Calculated properties

Q: What does DFT (PBEsol) give for As substituting for O (next to 1 Ni) in Ba3NiO4 in R-3c (1 in 16)?
A: The net spin moment of the cell is 7 μB and the largest spin moment on one atom is 1.247 μB.

Task: estimate the mBEEF result for Zr6SiGe5 in C2.
Answer: density of states within about 0.4 eV of the Fermi level 0.358 states/eV per atom

Q: What does DFT (r2SCAN) give for a neutral Cs interstitial in Cs2CuAuI6 in I4/mmm (30-atom cell, from the pure elements)?
A: The formation energy is -1.5 eV.

Q: What does DFT (r2SCAN) give for Ba4Bi2O in P21/m?
A: The lattice constant a is 7.427 Å, the lattice constant b is 7.738 Å and the lattice constant c is 10.46 Å.

Task: estimate the DFT (PBEsol) result for a Sn substitutional on Ti in Sc2TiInO in P4/mmm (1 of 6 replaced) (remark: doubtful: two programs disagree under PBEsol).
Answer: density of states within about 0.4 eV of the Fermi level 0.775 states/eV per atom and largest spin moment on one atom 0.751 μB

Q: What does DFT (PBEsol) give for ordered Mg0.5Hg0.5SiP2 in I-4?
A: The volume is 21 Å³/atom.

Task: estimate the HISS result for LaPd2Al2 in P4/nmm.
Answer: density of states within about 0.4 eV of the Fermi level 0.571 states/eV per atom

Task: estimate the DFT (r2SCAN) result for a (100) slab of Cd4SnSe5 in I4/mmm (8.0 Å thin film).
Answer: ionization potential 5.4 eV

Q: What does hybrid DFT (HSE06) give for Sr2CuSi in R3m?
A: The density of states within about 0.2 eV of the Fermi level is 0.536 states/eV per atom and the mean Fermi velocity is 4.344 10⁵ m/s.

Q: What does hybrid DFT (HSE06) give for a (001) slab of Ni8Al in I4/mmm (7.0 Å thin film) (remark: doubtful: the cells may be in different spin or electronic states, so their differences needn't come from the stated change)?
A: The work function is 4.3 eV.

Task: estimate the DFT (PBEsol) result for a (311) slab of purple plague (AuAl2) (12.7 Å thin film).
Answer: density of states within about 0.2 eV of the Fermi level 0.445 states/eV per atom

Task: estimate the DFT (PBEsol) result for a Zn substitutional on Ga in RhPtGa4 in P4/mmm (1 of 16 replaced).
Answer: substitution energy 0.4 eV

Q: What does r²SCAN+rVV10 give for a (110) slab of SrYAgSSe2 in Cmcm (11.8 Å thin film)?
A: The ionization potential is 5.2 eV.

Q: What does DFT (PBEsol) give for SrMgP2O7 in C2?
A: The shear modulus (Hill average) is 46.43 GPa, the Young's modulus (Hill average) is 120.2 GPa, the highest zone-centre vibration of the computed cell is 1104 cm⁻¹, the energy of mixing from Sr2P2O7 and Mg2P2O7 in the C2/m structure is 13.13 meV/atom, the Poisson's ratio (Hill average) is 0.294 and the longitudinal speed of sound in a polycrystal is 6.710 km/s.

Task: estimate the HSE12s result for a Ni substitutional on Co in Sc2CoAl3 in P63/mmc (25% Ni substitution).
Answer: density of states within about 0.4 eV of the Fermi level 0.476 states/eV per atom

Task: estimate the hybrid DFT (HSE06) result for a (0001) slab of Ti3Nb2Al2 in R-3m (6.7 Å thin film).
Answer: density of states within about 0.2 eV of the Fermi level 0.772 states/eV per atom

Q: What does DFT (r2SCAN) give for a (110) slab of ZnGeN2 in I-42d (4.8 Å thin film)?
A: The computed smallest direct gap is 1.676 eV.
When bulk ZnGeN2 (Pna21) is measured, the band gap is 3.3 eV (approximate value).

Q: What does HSE06@PBE give for a sheet of ZrS3 in P21/m (2 layers)?
A: The ionization potential is 6.5 eV.

Q: What does HSE03 give for an Au substitutional on Zn (site 1 of 3) in YbZn11 in I41/amd (1 of 22 replaced) (remark: doubtful)?
A: The density of states within about 0.4 eV of the Fermi level is 0.182 states/eV per atom.

Task: estimate the DFT (r2SCAN) result for ordered Na0.5Li0.5Ta0.25Nb0.75Te2 in Cm.
Answer: density 6.634 g/cm³, mean distance to the nearest neighbour 2.865 Å, lattice constant a 31.49 Å, lattice constant b 3.802 Å, lattice constant c 6.586 Å and β of the conventional cell 102.1 °

Q: What does vdW-DF3-opt1 give for a neutral vacancy on the Se sublattice (3-fold site) in Sb4Se3 in R-3m (calculated in a cell of 28 atoms)?
A: The computed gap between filled and empty levels is 0.000 eV.

Task: estimate the DFT (r2SCAN) result for MgMnVP2O8F2 in P-1.
Answer: largest spin moment on one atom 3.813 μB

Task: estimate the optB88-vdW result for neutral Mg on the Ca site in CaMgAu2 in P4/mmm (32-site supercell, all Δμ = 0 relative to the elemental phases) (remark: doubtful: it includes the strain energy of another functional's geometry).
Answer: formation energy 0.6 eV

Task: estimate the r²SCAN+rVV10+SOC result for a (010) slab of Pb4SnS2Se3 in Cm (8.5 Å thin film) (remark: doubtful: it includes the strain energy of another functional's geometry).
Answer: surface energy 0.4 J/m2

Q: What does r²SCAN+SOC give for the (001) surface of Ti2Te3 in C2/m (17.3 Å film)?
A: The ionization potential is 4.5 eV.

Q: What does AM05 give for a neutral vacancy on the Sc sublattice in ordered Sc0.8Al0.2N in I4/m (calculated in a cell of 30 atoms) (remark: doubtful: the moment doesn't fit the electron count, so bands are partly filled on this k-mesh)?
A: The net spin moment of the cell is 0.772 μB and the largest spin moment on one atom is 0.156 μB.

Task: estimate the r²SCAN+D3(BJ)-ATM result for the (100) surface of ZrMo2B4 in Immm (7.8 Å film).
Answer: surface energy 3.4 J/m2

Q: What does MEAM (force field) give for Ti7Ni6 in R-3m?
A: The volume is 14 Å³/atom.

Task: estimate the DFT (PBEsol) result for a (11-20) slab of TlCdCrCl6 in P312 (13.0 Å thin film).
Answer: largest spin moment on one atom 2.714 μB

Q: What does DFT (PBEsol) give for Sb substituting for P in Pu4As3P in Pm-3m (1 in 4)?
A: The substitution energy is 1.2 eV.

Q: What does DFT (PBEsol) give for a (101) slab of W4Pt5Cu in P4/mmm (10.8 Å thin film)?
A: The work function is 4.9 eV.

Q: What does HISS give for ScHf4Rh5 in P4/mmm?
A: The density of states within about 0.2 eV of the Fermi level is 0.629 states/eV per atom.